According to r²SCAN+rVV10, BeBa2SiO2N2 (space group No. 53) has a ΔE_f of -2.21 eV per atom.
At the r²SCAN level, IrPtSrKO6 (space group No. 11) shows a ΔE_f of -1.39 eV per atom.
At the GGA-PBEsol level, the Mg-Pt-In compound Mg5Pt6In (space group No. 123) shows a calculated density of 12.42 g cm⁻³, a formation energy with respect to competing phases of 26 meV atom⁻¹ and an electronic DOS g(E_F) of 0.25 per eV per atom.
At the HSEsol level, mercury cadmium palladium oxide (Hg8Cd7PdO16) (space group No. 14) shows a calculated density of 9.22 g cm⁻³ and a formation energy with respect to competing phases of 35 meV atom⁻¹.
At the r²SCAN level, a (0001)-oriented surface of lithium yttrium oxide (LiYO2) (space group No. 166) shows a specific surface energy of 0.60 J/m2.
According to r²SCAN+rVV10, sodium samarium sulfide (NaSmS2) (space group No. 141) has a ΔE_f of -2.11 eV per atom.
At the rev-vdW-DF2 level, Si15As16P2S15 (space group P1) shows a calculated density of 3.27 g cm⁻³ and a formation energy with respect to competing phases of 103 meV atom⁻¹.
At the r²SCAN level, calcium hexafluorosilicate (space group No. 176) shows a modulus of rigidity (G) of 17 GPa and a Young modulus of 40 GPa.